Calculated properties

- Fe12Ga2SiGe (I4/mmm), spins ferromagnetic: PBEsol E_form -0.19 eV per atom
- Lu3 O3 Sb1 (#12): HSE06 calculated smallest direct gap 1.388 eV
- MgGeO3 ilmenite, uniaxially strained by -1.5% along [1-100]: LDA me* 0.34 m0
- Li2 Se2 Sr1 (#15): PET-OMat-S (machine-learned potential) V/N 25.1 Å³/atom
- DyInCu3Au (Cm), on the lattice of DyAgCu3Au: PBEsol electron spin polarization in an energy window around EF -84.95 %, largest single-site spin moment (m_max) 4.656 Bohr magnetons
- Al2 Ga1 N5 Sc2 (#166): PET-OMat-S (machine-learned potential) E_form -1.23 eV per atom
- Bi3 Cs1 Zn4 (#123): PET-OMat-S (machine-learned potential) V/N 31.8 Å³/atom
- Cd4 Mn1 Rh2 (#123), in the MnRh2Ga4 lattice: LDA net spin moment 0.00 μ_B/atom
- Bi2 Cd1 Ge2 (#139): HSE06 V/N 25.4 Å³/atom
- C2 W3 (#63): LDA (remark: doubtful: it includes the strain energy of another functional's geometry) E_form 0.02 eV per atom
- Au2 Mg2 Sn2 Sr1 (#166): HSE06 calculated E_gap 0.00 eV
- C2 Cu1 Ge1 Mo4 (#187): MACE-MPA-0 (machine-learned potential) E_form -0.01 eV per atom